First-principles data

With r²SCAN, we obtain for ordered Ge0.4375Si0.5625 (P1) a hole effective mass at 14 degrees from the crystallographic a direction of 0.22 m_0, a hole effective mass at 14° from the normal to the ab plane of 0.30 m_0 and a hole mass 3° off the (010) normal of 0.38 m_0. Calculations on Cs3MoF8 (I-42m) with r²SCAN+U yield an ab-plane hole mass of 24 m_0. With r²SCAN, we obtain for Ra4LaIr3O12 (C2/m) a m_h* (∥ a) of 1.7 m_0, a hole effective mass along b of 4.0 m_0 and a hole effective mass m_h* normal to the (001) plane of 16 m_0. Calculations on Ra3(AsO4)2 (R-3m) with r²SCAN yield an ab-plane hole mass of 7.3 m_0 and a hole mass parallel to the c-axis of 4.1 m_0. With r²SCAN+U, we obtain for Ca2TiVO6 (P21/c) a hole effective mass at 6° from the normal to the ab plane of 3.3 m_0, a hole effective mass at 6 degrees from the crystallographic a direction of 5.8 m_0 and a hole effective mass along b of 8.3 m_0. Calculations on Sr2CuO2Cl (R-3m) with r²SCAN yield an ab-plane hole mass of 12 m_0. With r²SCAN+rVV10, we obtain for Rb3I2Br (P-3m1) an ab-plane hole mass of 2.3 m_0 and a hole mass parallel to the c-axis of 26 m_0. With r²SCAN, we obtain for Ca3GeS4 (Pmm2) a hole mass parallel to the c-axis of 0.31 m_0 and a m_h* (∥ a) of 0.58 m_0. With r²SCAN+rVV10, we obtain for FrPd2S3 (R-3m) an ab-plane hole mass of 2.5 m_0 and a hole mass parallel to the c-axis of 14 m_0. Calculations on BiGaAl2S6 (C2/c) with r²SCAN+rVV10 yield a hole effective mass at 2° from [10−1] of 1.2 m_0, a hole effective mass at 25° from the normal to the ab plane of 4.0 m_0 and a hole effective mass along b of 5.0 m_0. With r²SCAN+rVV10, we obtain for strontium hydrogen selenite (Sr(HSeO3)2) (P-1) a hole effective mass at 11° from [10−1] of 2.2 m_0, a hole effective mass at 12° from [101] of 3.8 m_0 and a hole mass 13° off the (010) normal of 5.9 m_0. Calculations on TlTbCdCl6 (P-31c) with r²SCAN+rVV10 yield an ab-plane hole mass of 1.9 m_0 and a hole mass parallel to the c-axis of 0.89 m_0. With r²SCAN+U, we obtain for bismuth nickel manganese oxide (Bi2NiMnO6) (R3) an ab-plane hole mass of 3.4 m_0 and a hole mass parallel to the c-axis of 2.3 m_0. Calculations on Tl3Np3GeS8 (R-3m) with r²SCAN+rVV10 yield an ab-plane hole mass of 4.0 m_0 and a hole mass parallel to the c-axis of 24 m_0. With r²SCAN+rVV10, we obtain for NaHg2InBr4 (P1) a hole effective mass at 4 degrees from the crystallographic a direction of 0.48 m_0, a hole effective mass at 25° from the normal to the ab plane of 2.0 m_0 and a hole mass 9° off the (010) normal of 6.5 m_0. Calculations on Rb2LiAlBr6 (P-3m1) with r²SCAN+rVV10 yield an ab-plane hole mass of 1.2 m_0 and a hole mass parallel to the c-axis of 2.3 m_0. Calculations on C19H13Br2N3O2 (C2/c) with r²SCAN+rVV10 yield a hole effective mass at 2° from [10−1] of 2.3 m_0 and a hole effective mass at 7° from [101] of 15 m_0. With r²SCAN+rVV10, we obtain for Fr4RuO4 (I4/m) an ab-plane hole mass of 13 m_0 and a hole mass parallel to the c-axis of 16 m_0. With r²SCAN+rVV10, we obtain for ordered Cs1.5K0.5PoO3 (P-3m1) an ab-plane hole mass of 18 m_0 and a hole mass parallel to the c-axis of 3.0 m_0. With r²SCAN, we obtain for lutetium titanate (Lu2Ti2O7) (C2/m) a hole effective mass at 37 degrees from the crystallographic a direction of 1.0 m_0, a hole effective mass at 37° from the normal to the ab plane of 2.0 m_0 and a hole effective mass along b of 3.9 m_0. Calculations on C7H3AgN2O2S (P21/c) with r²SCAN+rVV10 yield a hole effective mass at 18° from [10−1] of 1.3 m_0, a hole effective mass along b of 3.2 m_0 and a hole effective mass at 6° from [101] of 47 m_0. Calculations on Na3Tm2SbTe6 (C2/m) with r²SCAN+rVV10 yield a hole effective mass at 5 degrees from the crystallographic a direction of 0.55 m_0, a hole effective mass along b of 0.84 m_0 and a hole effective mass at 5° from the normal to the ab plane of 3.1 m_0. With r²SCAN+rVV10, we obtain for Na3InS3 (C2/c) a hole effective mass along a* of 1.4 m_0, a hole mass parallel to the c-axis of 3.5 m_0 and a hole effective mass along b of 5.1 m_0. Calculations on Tl2AsHS4 (P1) with r²SCAN+rVV10 yield a hole effective mass m_h* at 14° from [010] of 0.50 m_0, a hole effective mass at 15° from the normal to the ab plane of 0.96 m_0 and a hole effective mass at 17 degrees from the crystallographic a direction of 1.6 m_0. With r²SCAN, we obtain for Ga4TiO8 (C2/m) a hole effective mass at 3° from the normal to the ab plane of 3.5 m_0, a hole effective mass along b of 4.4 m_0 and a hole effective mass at 3 degrees from the crystallographic a direction of 14 m_0. Calculations on CaMg2WO6 (R3) with r²SCAN yield an ab-plane hole mass of 5.7 m_0 and a hole mass parallel to the c-axis of 10 m_0. Calculations on C8H6CdCl2N4 (Cmcm) with r²SCAN+rVV10 yield a m_h* (∥ a) of 2.2 m_0, a hole mass parallel to the c-axis of 6.6 m_0 and a hole effective mass along b of 10 m_0. With r²SCAN, we obtain for RbLiHfS3 (Cmcm) a m_h* (∥ a) of 0.28 m_0, a hole mass parallel to the c-axis of 0.78 m_0 and a hole effective mass along b of 8.1 m_0. With r²SCAN, we obtain for Li4Sr3Ge2N6 (C2/m) a hole effective mass along b of 0.62 m_0, a hole effective mass at 35 degrees from the crystallographic a direction of 0.90 m_0 and a hole effective mass at 35° from the normal to the ab plane of 12 m_0. Calculations on Na3BO3 (P21/c) with r²SCAN yield a hole effective mass along a* of 5.0 m_0, a hole mass parallel to the c-axis of 23 m_0 and a hole effective mass along b of 24 m_0. Calculations on Li2CoCl4 (P2/m) with r²SCAN+U yield a hole effective mass along b of 0.69 m_0 and a hole effective mass at 35° from the normal to the ab plane of 12 m_0. With r²SCAN, we obtain for SrZnOSe (P212121) a m_h* (∥ a) of 1.2 m_0, a hole mass parallel to the c-axis of 1.6 m_0 and a hole effective mass along b of 2.1 m_0.